{"compound": "PtCu2Al", "space_group": "P2/m, No. 10", "method": "r2SCAN-L", "remark": "doubtful: it includes the strain energy of another functional's geometry", "heat of formation [eV atom⁻¹]": -0.4}
{"compound": "Mg2HgZnS4", "space_group": "P3m1", "method": "PET-OMat-S (machine-learned potential)", "heat of formation [eV atom⁻¹]": -0.9}
{"compound": "AgSbS", "space_group": "Pmn21", "method": "DFT-LDA", "heat of formation [eV atom⁻¹]": -0.1}
{"compound": "SrPtAuZn", "space_group": "R3m", "method": "BEEF-vdW", "heat of formation [eV atom⁻¹]": -0.6}
{"compound": "Nb4MoAl", "space_group": "P4/mmm, No. 123", "method": "HSE06 hybrid DFT", "heat of formation [eV atom⁻¹]": -0.2}
{"compound": "HfZr3Sb2", "space_group": "P1, No. 1", "method": "optB88-vdW", "remark": "doubtful: it includes the strain energy of another functional's geometry", "heat of formation [eV atom⁻¹]": -0.6}
{"compound": "MnNiPdSe6", "space_group": "P312", "method": "r2SCAN meta-GGA", "remark": "not the ground state; doubtful: it includes the strain energy of another functional's geometry", "heat of formation [eV atom⁻¹]": -0.4}
{"compound": "Mn3Si", "space_group": "Pm-3m", "method": "RPA@PBEsol", "remark": "doubtful: it includes the strain energy of another functional's geometry", "heat of formation [eV atom⁻¹]": -0.2, "experiment": "Mn3Si (Fm-3m): formation enthalpy -137 kJ/mol (298 K)"}
{"compound": "SrAg2P4", "space_group": "I4/mmm, No. 139", "method": "LAK", "remark": "doubtful: it includes the strain energy of another functional's geometry", "heat of formation [eV atom⁻¹]": -0.2}
{"compound": "Mg2La2Ag2Si3Ge", "space_group": "C2, No. 5", "method": "vdW-DF-cx", "remark": "doubtful: it includes the strain energy of another functional's geometry", "heat of formation [eV atom⁻¹]": -0.5}
{"compound": "Zr4PdHg", "space_group": "P4/mmm, No. 123", "method": "r2SCAN meta-GGA", "heat of formation [eV atom⁻¹]": -0.4}
{"compound": "CdPb3Se3Te", "space_group": "R3m, No. 160", "method": "r2SCAN+SOC", "heat of formation [eV atom⁻¹]": -0.5}